Calculated properties

When monoclinic K4ThS4 (space group C2/m) is calculated with DFT-PBEsol, the formation energy is -1.5 eV per atom.

We ran PET-OMat-S (machine-learned potential) on orthorhombic Cs2Na2HfSe4 (space group C222) and found that its formation energy is -1.3 eV per atom.

When Fe5GaAl4 (space group P4/mmm) is calculated with OFR2 (remark: doubtful: it includes the strain energy of another functional's geometry), the formation energy is -0.2 eV per atom.

We ran DFT (r2SCAN) on tetragonal platinum manganese (MnPt) (space group P4/mmm) and found that its formation energy is -0.7 eV per atom.

We ran AM05 on hexagonal W4GeC2As (space group P-6m2) (remark: doubtful: it includes the strain energy of another functional's geometry) and found that its formation energy is 0.1 eV per atom.

When cubic WGa12 (space group Im-3) is calculated with DFT-PBEsol, the formation energy is 0.0 eV per atom.

When orthorhombic AgC4As3 (space group Ima2) is calculated with rev-vdW-DF2, the formation energy is 0.8 eV per atom.

We ran HSE06+D3(BJ) on GaBiSe2Te (space group P3m1) (remark: doubtful: it includes the strain energy of another functional's geometry) and found that its formation energy is -0.4 eV per atom.

We ran hybrid DFT (HSE06) on trigonal Ta3MoN2 (space group P-3m1) (P-3m1 order with 12% unlike pairs) (remark: doubtful: it includes the strain energy of another functional's geometry) and found that its formation energy is -0.7 eV per atom.

When orthorhombic lithium cyanide (LiCN) (space group Pmmn) is calculated with MACE-MPA-0 (machine-learned potential), the formation energy is -0.3 eV per atom. Experiment gives LiCN (Pnma) a formation enthalpy of -121 kJ/mol.

We ran HSE06+D3(BJ) on trigonal Zn2Al2Te5 (space group P-3m1) (remark: doubtful: it includes the strain energy of another functional's geometry) and found that its formation energy is -0.4 eV per atom.

We ran mBEEF on monoclinic HfTi2Se6 (space group C2/m) (remark: doubtful: it includes the strain energy of another functional's geometry) and found that its formation energy is -1.0 eV per atom.